Simulation summary

We ran r2SCAN on Cu<sub>2</sub>NbVO<sub>6</sub> (space group R3, #146) (-1.5% uniaxial strain along [0001]) (remark: doubtful) and found that its hole mass (harmonic mean over directions) is 3.278 m_e.
We ran PBEsol on Pb<sub>2</sub>BiNbO<sub>6</sub> (space group C2/m, #12) and found that its hole mass (harmonic mean over directions) is 0.485 m_e.